First-principles data

Task: estimate the r2SCAN result for beta-WB (Cmcm) (+1.2% uniaxial strain along [010]).
Answer: longest distance from B to its first shell of neighbours 1.857 Å and mean transverse strain -0.403 %

Q: What does HSE06+D3 give for orthorhombic BFCl2 (#63) (at 3 GPa)?
A: The longest distance from B to its first shell of neighbours is 1.319 Å and the change in volume is -24.21 %.

Task: estimate the r2SCAN result for orthorhombic OsB2 (#59) (at 6 GPa).
Answer: longest distance from B to its first shell of neighbours 1.888 Å and change in volume -1.779 %

Task: estimate the HSE06 result for triclinic KB3S5 (#1) (-1.2% uniaxial strain along [010]).
Answer: longest distance from B to its first shell of neighbours 1.950 Å and mean transverse strain 0.418 %

Task: estimate the r2SCAN result for orthorhombic B3NP2 (#44) (-3% uniaxial strain along [010]).
Answer: longest distance from B to its first shell of neighbours 1.742 Å and mean transverse strain 0.388 %

Task: estimate the PBEsol result for CuBOSe (Cc) (at 6 GPa).
Answer: longest distance from B to its first shell of neighbours 1.408 Å and change in volume -6.987 %

Q: What does r2SCAN give for CrB-type NbB (#63) (+1.6% biaxial strain in the (001) plane)?
A: The longest distance from B to its first shell of neighbours is 1.868 Å and the strain normal to the (001) plane is -0.809 %.

Task: estimate the r2SCAN result for orthorhombic B2S3 (#36).
Answer: longest distance from B to its first shell of neighbours 1.986 Å